Simulation summary

A (010) slab of GaCdSbS [#31] was studied in r2SCAN+rVV10, where its surface energy equals 0.5 J/m2. A (0001) slab of titanium copper antimonide Ti5CuSb3 [#193] was studied in r²SCAN, where its surface energy equals 1.4 J/m2.